DFT results

Compound	Space group	System	measured	Functional	Remark	Result
ordered Sn₀.₅Si₀.₅	P2₁	-	-	mBEEF	-	calculated electronic band gap 0.00 eV
W2RuNi	P4/mmm	Cu substituting for Ru, 1 in 8	-	r2SCAN	-	unit-cell parameter a 3.806 angstrom; unit cell dimension c 3.821 angstrom; ⟨dNN⟩ (dopant site, 12-fold coordination) 2.693 angstrom; volumetric strain based on volume per atom -0.389 %
RbNaMg₂P₂	P4mm	point defect As_{P} (site 2 of 2), doped with 25% arsenic	-	HSE06	doubtful	volumetric strain based on volume per atom 1.480 %
FeCo3Pd2	P-3m1	-	-	r2SCAN	-	average volume per atom 12.7 A^3/atom
ZrAgAl	Cmcm	(110) surface, 9.1 Å film	-	r2SCAN-L	-	density of electronic states g(E) within roughly 0.2 eV on either side of the Fermi level 0.757 states/eV per atom
Ti₃AgS₆	P-31c	-	-	r2SCAN	-	density of electronic states g(E) within roughly 0.4 eV on either side of the Fermi level 0.459 states/eV per atom
Ta₃Nb₄C₇	R-3m	-	-	r2SCAN	-	density of electronic states g(E) within roughly 0.4 eV on either side of the Fermi level 0.326 states/eV per atom
Pb₂CoWO₆	C2/m	vanadium-for-W substitution, substituted fraction x = 1/4	-	HSE06	not the ground state	calculated largest energy gap near the Fermi level 1.596 eV; calculated electronic gap between occupied and empty levels 0.000 eV; cell spin magnetic moment 13 μ_B; largest on-site spin moment 2.857 μ_B
Pd₃Te₄(10-11) surface	R-3m	film thickness 3.5 Å	bulk Pd1.5Te2 (alloy): band gap 0 eV (a metal, no gap)	r2SCAN	-	calculated electronic band gap 0.00 eV
PtSbTe(001) surface	P2₁3	film thickness 6.5 Å	-	rMS-RPBEl	-	vacuum work function 4.50 eV
H₂CuFe₂As₂O₁₀	P-1	neutral point defect V_{O} (next to 1 H), vs. pure elements, 34 atoms/cell	-	PBEsol	not the ground state; doubtful	E_form 3.24 eV
SrZnO₂(010) surface	Pna2₁	film thickness 10.8 Å	-	HSE06	doubtful: it includes the strain energy of another functional's geometry	surface formation energy 0.69 J m⁻²
Sr₃CaHf₄O₁₂	Pm	point defect Ti_{Hf} (site 2 of 2), substituted fraction x = 1/8	-	r2SCAN+rVV10	-	calculated largest energy gap near the Fermi level 3.678 eV; calculated electronic gap between occupied and empty levels 3.678 eV
Pd₃CuGa₂(110) surface	P4/mmm	film thickness 8.8 Å	-	HISS+SOC	-	calculated electronic band gap 0.00 eV
TiAu₂Zn₂	Cmcm	-	-	PET-MAD-S 1.6 (machine-learned potential)	-	average volume per atom 15.9 A^3/atom
Ag₄Cu(001) surface	P4/nmm	film thickness 19.1 Å	-	r2SCAN+D3(BJ)	-	calculated electronic band gap 0.00 eV
ScTeSe(010) surface	Cmcm	film thickness 21.7 Å	-	HSE06	-	vacuum work function 6.56 eV
Cu5Sn	F-43m	neutral Cu vacancy (6-fold site), 24-atom cell, Cu-rich	-	r2SCAN	-	E_form 0.72 eV
Np(100) surface	P4/nmm	film thickness 11.4 Å	-	r2SCAN	-	average distance from each atom to its closest neighbor 2.462 angstrom; slab thickness between the outermost nuclei 9.115 angstrom; minimum nearest-neighbour distance 2.405 angstrom
Y₂IrNi	Fm-3m	neutral point defect V_{Ir}, 32-atom supercell	-	r2SCAN	-	density of electronic states g(E) within roughly 0.4 eV on either side of the Fermi level 0.539 states/eV per atom
Sc3Pt2Zn9	C2/m	neutral Pt vacancy, 28-atom cell	-	HSE06	-	density of electronic states g(E) within roughly 0.4 eV on either side of the Fermi level 0.422 states/eV per atom
MgPb6S7	C2/m	(100) surface, 12.9 Å film	-	HSE06	-	surface formation energy 0.18 J m⁻²
BaAs₃(010) surface	P2₁/c	film thickness 7.8 Å	-	HSEsol	-	ionization potential 4.04 eV
MnCo₄Ru	Amm2	-	-	r2SCAN	-	net spin moment 1.48 Bohr magnetons per atom